r2SCAN, harmonic predicts that RbSn3 (space group P63/mmc) has a root-mean-square displacement of Sn along one axis at 298 K by r2SCAN of 0.1726 Å. r2SCAN, harmonic predicts that Sc2CoCuSn2 (space group P-4m2) has a root-mean-square displacement of Sn along one axis at 298 K by r2SCAN of 0.0741 Å.